Calculated properties

When Si-doped Cu Σ5 (310)[001] symmetric tilt grain boundary (fcc) (solute concentration at the boundary of 1 atom/0.81 nm²) is calculated with r²SCAN (remark: not checked against measurements), the solute segregation energy at the as-cleaved fracture surface, no redistribution to more stable sites, relative to a substitutional site in bulk Cu (negative means attraction to the surface) is -0.36 eV.